First-principles data

compound  space group  case  functional  result
Nb3Ni12Ti  Pmm2  -  r2SCAN  mass density 8.99 g cm⁻³; energy relative to the most stable decomposition products 15 meV atom⁻¹; cohesion energy 5.30 eV per atom; N(E_F) 0.68 per eV per atom
RbBr2F  P-6m2  -  DD-r2SCANH with spin-orbit coupling  E_g^dir − E_g (DD-r2SCANH) 0.00 eV
O9Si2V2  Cm  Va_O[0] defect, oxygen chemical potential at its upper limit  r2SCAN  E_f 2.2 eV
HfZr2(30-31) surface  P-6m2  -  r2SCAN  surface energy 2.0 J/m²
AlGe2NaO6  C2  -  r2SCAN  cell volume per atom 11 Å3/atom
AgCuO2  P63/mmc  -  r2SCAN  E_form -0.5 eV per atom
Al-doped 4H-SiC (N_Al = 10^20.7 cm⁻³, T_growth = 2200 °C, anion share = 1)  -  -  VASP (PBEsol)  log10 hole carrier concentration (cm-3) 20.70; acceptor transition level relative to the VBM 0.160 eV; log₁₀(compensating charge density/cm⁻³) 17.66; thermodynamic supersaturation -0.00406 eV
RhSiY  Pnma  -  r2SCAN  mass density 6.77 g cm⁻³; energy relative to the most stable decomposition products -8 meV atom⁻¹; cohesion energy 5.85 eV per atom; N(E_F) 0.42 per eV per atom
Ba2CO4  Fmm2  -  r2SCAN  E_form -2.4 eV per atom
BeI14Pb6  R3  -  r2SCAN+rVV10  minimum optical phonon frequency at q = 0 20 cm-1; highest phonon frequency at Γ with the non-analytical term correction 534 cm-1
YSBr  Pmmn  -  rev-vdW-DF2  calculated bandgap 2.8 eV
Tl2TiO3  Cmcm  -  r2SCAN+rVV10  calculated bandgap 1.3 eV